[PBE0-D3(BJ)//ωB97X-D3(BJ)] the gas-phase dissociative ionization e⁻ + dmp → (CH3)2NCH2CH2CH⁺ (rearranged) + H + 2 e⁻, parent molecule: 3-dimethylaminopropyl radical (remark: not checked against measurements): thermochemical threshold energy at 0 K = 8.99 eV
[B2GP-PLYP-D3(BJ)//ωB97X-D3(BJ)] gas-phase dissociative electron attachment e⁻ + MgEt(OH) → MgEt + OH⁻ (remark: not checked against measurements): thermochemical threshold energy at 0 K = 2.95 eV
[r2SCAN-D4//ωB97X-D3(BJ)] dissociative electron ionisation of an isolated LuBr molecule (products: Lu, Br⁺, 2 e⁻) (remark: not checked against measurements; includes a large, rough spin-orbit shift; an atom's spin-orbit lowering may be too small): thermochemical threshold energy at 0 K = 16.60 eV
[B2GP-PLYP-D3(BJ)//ωB97X-D3(BJ)] ion-pair process e⁻ + SnCl₂(CO) → [SnCl₂]⁻ + [CO]⁺ + e⁻ (gas phase) (remark: not checked against measurements): thermochemical threshold energy at 0 K = 12.67 eV
[CCSD(T)//ωB97X-D3(BJ)] gas-phase DEA reaction NbF₄ + e⁻ → NbF₃⁻ + F (remark: not checked against measurements; a ground state's spin is unsure): thermochemical threshold energy at 0 K = 4.57 eV
[ωB97M-V//ωB97X-D3(BJ)] gas-phase dissociative electron attachment e⁻ + SnHEt → SnH⁻ + C2H5 (remark: not checked against measurements): thermochemical threshold energy at 0 K = 1.02 eV
[CCSD(T)//ωB97X-D3(BJ)] electron-attachment-induced cleavage of vapor-phase InH₃(C₂H₄) into neutral InH₂(C₂H₄) and the atomic hydrogen anion (remark: not checked against measurements): thermochemical threshold energy at 0 K = 2.31 eV
[ωB97M-V//ωB97X-D3(BJ)] gas-phase dissociative ionization e⁻ + HfCp(NMe2)3 → HfCp(NMe2)2 + NMe2⁺ + 2 e⁻ (remark: not checked against measurements; a ground state's spin is unsure; the ion is taken intact, though it has a lower isomer): thermochemical threshold energy at 0 K = 12.74 eV
[r2SCAN-D4//ωB97X-D3(BJ)] gas-phase dissociative ionization e⁻ + ZnMe(CH2Ph) → ZnMe + CH2Ph⁺ + 2 e⁻ (remark: not checked against measurements): thermochemical threshold energy at 0 K = 9.73 eV
[r2SCAN-D4//ωB97X-D3(BJ)] gas-phase dissociative ionization e⁻ + InCl2(NMe3) → InCl2⁺ + NMe3 + 2 e⁻ (remark: not checked against measurements): thermochemical threshold energy at 0 K = 9.38 eV
[r2SCAN-D4//ωB97X-D3(BJ)] gas-phase electron-impact dissociative ionization e + HfF(OH)₃ → Hf(OH)₃⁺ + F + 2e (remark: not checked against measurements): thermochemical threshold energy at 0 K = 13.34 eV
[r2SCAN-D4//ωB97X-D3(BJ)] the gas-phase dissociative ionization e⁻ + W(CO)4(CNMe) → W(CO)4 + CNMe⁺ + 2 e⁻, CNMe: methyl isocyanide (remark: not checked against measurements): thermochemical threshold energy at 0 K = 13.34 eV
[ωB97M-V//ωB97X-D3(BJ)] gas-phase dissociative electron attachment e⁻ + CuCp(PF3) → Cu(PF3) + Cp⁻ (remark: not checked against measurements): thermochemical threshold energy at 0 K = 2.07 eV
[PBE0-D3(BJ)//ωB97X-D3(BJ)] gas-phase reaction e + InF₂I → InFI + F⁺ + 2e (remark: not checked against measurements): thermochemical threshold energy at 0 K = 21.67 eV
[ωB97M-V//ωB97X-D3(BJ)] the gas-phase ion-pair formation e⁻ + NbCl4(NCO) → NbCl4⁺ + NCO⁻ + e⁻ (remark: not checked against measurements): thermochemical threshold energy at 0 K = 7.41 eV
[PBE0-D3(BJ)//ωB97X-D3(BJ)] gas-phase dissociative electron attachment e⁻ + RuCpCl(CO) → RuCp(CO) + Cl⁻ (remark: not checked against measurements): thermochemical threshold energy at 0 K = 0.51 eV
[ωB97M-V//ωB97X-D3(BJ)] the gas-phase dissociative electron attachment e⁻ + MgI(NH2) → Mg(NH2)⁻ + I (remark: not checked against measurements): thermochemical threshold energy at 0 K = 2.45 eV
[r2SCAN-D4//ωB97X-D3(BJ)] electron-attachment-induced cleavage of vapor-phase SiH₂(CO) into neutral SiH(CO) and the atomic hydrogen anion (remark: not checked against measurements): thermochemical threshold energy at 0 K = 2.16 eV
[ωB97M-V//ωB97X-D3(BJ)] gas-phase dissociative electron attachment e⁻ + BCl(OtBu) → BCl + OtBu⁻ (remark: not checked against measurements): thermochemical threshold energy at 0 K = 2.34 eV
[ωB97M-V//ωB97X-D3(BJ)] gas-phase dissociative electron attachment e⁻ + Ti(CF3)(OMe)3 → Ti(OMe)3⁻ + CF3 (remark: not checked against measurements): thermochemical threshold energy at 0 K = 2.52 eV
[CCSD(T)//ωB97X-D3(BJ)] gas-phase dissociative electron attachment e⁻ + HfCl(OMe) → HfCl + OCH3⁻ (remark: not checked against measurements; the spin-orbit correction may lower a closed shell slightly too much): thermochemical threshold energy at 0 K = 3.91 eV
[r2SCAN-D4//ωB97X-D3(BJ)] gas-phase dissociative ionization e⁻ + SnH2(OMe2) → SnH2 + Me2O⁺ + 2 e⁻ (remark: not checked against measurements): thermochemical threshold energy at 0 K = 10.15 eV
[B2GP-PLYP-D3(BJ)//ωB97X-D3(BJ)] dissociative (e,2e) ionization of gas-phase BF(NH₃) to NH₃⁺ and neutral BF (remark: not checked against measurements): thermochemical threshold energy at 0 K = 10.09 eV
[PBE0-D3(BJ)//ωB97X-D3(BJ)] gas-phase electron-impact dissociative ionization e + CHF₂CF₂CHF₂ → CHF₂CF₂CF₂⁺ + H + 2e, parent molecule: 1,1,2,2,3,3-hexafluoropropane: thermochemical threshold energy at 0 K = 13.07 eV
[B2GP-PLYP-D3(BJ)//ωB97X-D3(BJ)] the gas-phase dissociative ionization e⁻ + Al(EtCp)Me → AlMe + EtCp⁺ + 2 e⁻ (remark: not checked against measurements; a ground state's spin is unsure): thermochemical threshold energy at 0 K = 9.78 eV
[B2GP-PLYP-D3(BJ)//ωB97X-D3(BJ)] the gas-phase dissociative electron attachment e⁻ + ZrCl2(NEt2) → ZrCl2⁻ + NEt2 (remark: not checked against measurements): thermochemical threshold energy at 0 K = 2.77 eV
[B2GP-PLYP-D3(BJ)//ωB97X-D3(BJ)] gas-phase DEA channel VO(NH₂) + e⁻ → VO⁻ + NH₂ (remark: not checked against measurements; spin-contaminated): thermochemical threshold energy at 0 K = 2.33 eV
[ωB97M-V//ωB97X-D3(BJ)] dissociative (e,2e) ionization of gas-phase SiH(NH₂) to NH₂⁺ and neutral SiH (remark: not checked against measurements): thermochemical threshold energy at 0 K = 15.69 eV
[B2GP-PLYP-D3(BJ)//ωB97X-D3(BJ)] gas-phase dissociative electron attachment e⁻ + IrMe → Ir⁻ + CH3 (remark: not checked against measurements): thermochemical threshold energy at 0 K = 1.35 eV
[B2GP-PLYP-D3(BJ)//ωB97X-D3(BJ)] gas-phase electron-impact dissociative ionization e + HfFCl → HfCl⁺ + F + 2e (remark: not checked against measurements): thermochemical threshold energy at 0 K = 13.82 eV
[B2GP-PLYP-D3(BJ)//ωB97X-D3(BJ)] gas-phase dissociative electron attachment e⁻ + Ti(OMe) → Ti⁻ + OCH3 (remark: not checked against measurements; a ground state's spin is unsure): thermochemical threshold energy at 0 K = 3.96 eV
[r2SCAN-D4//ωB97X-D3(BJ)] gas-phase ion-pair formation e⁻ + SiF3(StBu) → SiF2(StBu)⁺ + F⁻ + e⁻ (remark: not checked against measurements): thermochemical threshold energy at 0 K = 10.62 eV